DFT results

## Ti3C2 (R3m)
PET-OMAD-S (machine-learned potential) results
V/N: 11.8 Å3/atom

## MnFe4Ni11 (Cm), (010) in-plane biaxial strain of -1.2%
MACE-MPA-0 (machine-learned potential) results
strain-induced change in total energy: 2.455 meV atom⁻¹
average in-plane stress (σxx + σyy)/2 (tensile > 0): -2.981 GPa

## WTaS4 (P2/m)
PET-MAD-S 1.6 (machine-learned potential) results
remark: doubtful: it includes the strain energy of another functional's geometry
formation energy from the elements: -0.92 eV per atom

## Mn2InCrO5 (P63/mmc)
r²SCAN results
largest atomic spin magnetic moment: 4.460 μB